When a (1 0 0)-oriented surface of GaRuMo6 (Pm-3) is calculated with the study of adsorption in HSE06 (starting from r2SCAN's structures), the HSE06 ΔE_ads(H) is -1.101 eV.

When the (10-11) surface of Rb2Au17 (R-3m) is calculated with the study of adsorption in HSE06 (starting from r2SCAN's structures) (remark: on one of two sides that nearly tie), the HSE06 ΔE_ads(H) is -0.194 eV, the CO adsorption energy (HSE06) is -0.47 eV and the HSE06 adsorption energy of H relative to that of CO is 0.28 eV.

When a (10-110)-oriented surface of Zr5BN4 (R-3m) is calculated with the study of adsorption in HSE06 (starting from r2SCAN's structures), the HSE06 ΔE_ads(H) is -0.76 eV.

When the (310) surface of Er2MgSe4 (Fd-3m) is calculated with the study of adsorption in HSE06 (starting from r2SCAN+rVV10's structures) (remark: at this coverage), the HSE06 ΔE_ads(H) is 1.32 eV.